DFT results

GeSi4C (Cm, monoclinic) by HSE06 => calculated band gap Eg 0.00 eV